Calculated properties

Cu3Au-type MnZn3, (111) surface plane | r²SCAN (remark: on (111), next to Mn and Zn) | E_ads(dissociated H2O, adjacent fragments, r2SCAN) -0.45 eV
B6CrSc2 (#191), NM calculation | r²SCAN | theoretical electronic band gap 0.00 eV
Ag2GeHgS2Se2 (#31) | HSE | magnetization M 0.00 Bohr magnetons per atom
AlGeTe (#166), neutral V_Te defect | r²SCAN | ΔM_tot per vacancy 0.00 μ_B
Ag2AlSr2 (#71) | r²SCAN | mean atomic volume 27.2 Å^3/atom
Pd5SnY (#123), (001) surface plane, slab: large | learned potential, on a structure that it relaxed and DFT didn't | ΔE_O* (MLFF energy and relaxation, not DFT-relaxed) 1.46 eV | OH adsorption energy from a machine learning potential (structure relaxed with that potential, not DFT) 0.09 eV | O adsorption energy minus OH adsorption energy from a machine-learned potential (geometry optimised with that potential, not DFT) 1.37 eV
S3Zr2 (#70), (111) surface plane | r²SCAN | workfunction 4.58 eV
PbTe3 (#123) | r²SCAN | enthalpy of formation -0.19 eV per atom
Sc2O2S (P63/mmc) | r2SCAN+D4 | bulk modulus 154 GPa
Li2S3Sn2 (#12), neutral V_Sn defect | r2SCAN+rVV10 | ΔM_tot per vacancy 0.00 μ_B
O16Pt3S4V (#2) | r²SCAN | enthalpy of formation -1.12 eV per atom
AgInTe4Zn2 (#121) | HSE06+D3 | theoretical electronic band gap 1.66 eV
ordered Ga0.125Al0.875N (#8), Mg_Al defect | the study of a defect (r2SCAN, along one configuration coordinate) | full width at half-maximum (FWHM) of the defect-related PL band at room temperature 0.53 eV | defect electron-phonon coupling strength (Huang-Rhys S) 8.2
MoRh2 (#62) | r²SCAN | elastic shear modulus 142 GPa | Young modulus 366 GPa
KLaMo2O8 (#15) | HSE | enthalpy of formation -2.44 eV per atom
N2SiY3 (#59), (102) surface plane | r2SCAN+rVV10 | workfunction 2.98 eV
HgPb5Th2 (#55) | r²SCAN | mean atomic volume 28.6 Å^3/atom
scheelite-type O4SiZr | PBE0 | theoretical electronic band gap 6.81 eV [experiment: O4SiZr (phase not stated): band gap 6.5 eV (approximate)]
ordered MgSe0.2S0.8 (#139) | r2SCAN+rVV10 | static dielectric constant for point-charge screening 15.1
As4S3 (R-3m) | r2SCAN+rVV10 | mass per unit volume 4.35 g cm⁻³ | energy above the lowest-energy combination of other phases 90 meV atom⁻¹ | cohesion energy 3.12 eV per atom [experiment: As4S3 (dimorphite (II), Pnma): density 3.6 g/cm³ (synthetic)]
AgGaTe3Zn (#8) | r2SCAN+rVV10 | mass per unit volume 5.86 g cm⁻³ | energy above the lowest-energy combination of other phases 16 meV atom⁻¹ | cohesion energy 2.91 eV per atom
B2C2Mg (#58) | HSE | theoretical electronic band gap 2.19 eV
InGa3Sb4 (P-43m) | r2SCAN+rVV10 | mass per unit volume 5.61 g cm⁻³ | energy above the lowest-energy combination of other phases 15 meV atom⁻¹ | cohesion energy 3.04 eV per atom
S3Tm2 (#11), As_S defect | the study of a defect (r2SCAN, against HSE06's band edges) | E_f(defect) at EF = (EV + EC)/2 for the most favorable chemical potentials 1.11 eV
CCr2Ga MAX phase, (10-10) surface plane, NM calculation | r²SCAN | γ_surf 1.86 J/m2
NaO8P2Sb (#12), neutral V_Sb defect, Sb-rich limit | r2SCAN+rVV10 | formation enthalpy 11.28 eV
Au2Sb2Tl (#12), (310) surface plane | r2SCAN+rVV10 | workfunction 4.28 eV
Sr2CuSn3 (Fmmm) | r²SCAN | mean atomic volume 29.7 Å^3/atom
Cu3Ni3Ti2 (#155), (10-10) surface plane | BEEF-vdW, on RPBE's structures | BEEF-vdW-computed energy of adsorption for OH -1.86 eV | Cl adsorption energy (BEEF-vdW) -2.37 eV | ΔE_Cl* − ΔE_OH* (BEEF-vdW) -0.51 eV
Cu3Ta4 (#191) | r²SCAN | surface energy of the most stable facet and termination 1.85 J/m2
Cr7Mn16O32Pd (#2) | HSE (remark: the magnetic order is undecided) | highest magnetic moment on any atom 4.10 μ_B | magnetization 0.08 T | E(lowest non-FM order) − E(FM) -35.8 meV per magnetic atom
AlPd6Y2 (#12) | r2SCAN+rVV10 | elastic shear modulus 40 GPa | Young modulus 109 GPa